DFT results

| Compound | Case | Theory | Remark | Result |
|---|---|---|---|---|
| interfacial Cl in the Ru(0001)/two-layer graphene coincidence supercell | area per solute 0.82 nm², commensurate at 13:16 surface cells, twist angle of 13.9°, in-plane strains of -1% and -1% in the graphene | r²SCAN+rVV10 | not checked against measurements; an idealized interface, with no sites tried inside the graphene | free-surface segregation energy of a solute from a substitutional site in bulk Ru to the Ru fracture surface (negative if bound) -6.47 eV |
| hcp Ru Σ13 (314̄0)[0001] symmetric tilt grain boundary containing Nb | A = 0.83 nm² per solute | DFT-r2SCAN | not checked against measurements; the host has moments that may be an artifact | energy change on moving the solute from a substitutional site in bulk Ru to its most stable site on either fracture surface -0.74 eV |
| sulfur at the coincidence-lattice interface between Ru(0001) and the Ta-terminated (0001) face of WC-type TaN | 1 solute per 1.01 nm², 16:13 surface unit cell match, twist angle 13.9°, TaN strain 2.2% and 2.2% | DFT-r2SCAN | not checked against measurements; an idealized interface, with no sites tried inside the TaN; the host has moments that may be an artifact; the conductor would break within itself first | free-surface segregation energy of a solute from a substitutional site in bulk Ru to the TaN fracture surface (negative if bound) -6.13 eV |